Calculated properties

When an O atom (bonded to 2 Ga and 1 Zn; 2.77 Å from the defect) at an O vacancy holding two H (charge 0; as two H on metals; the missing O was bonded to 2 In and 1 Ga; nearest metals Ga at 1.7 Å, In at 2.0 Å, In at 2.4 Å, Ga at 3.3 Å and Zn at 3.8 Å) in underdense amorphous InGaZnO4 of density 4.75 g/cm³ is calculated with LAK on r2SCAN geometries (remark: such values missed their lab check; a learned potential made the glass), the nuclear quadrupole coupling constant C_Q of ¹⁷O is 5.21 MHz.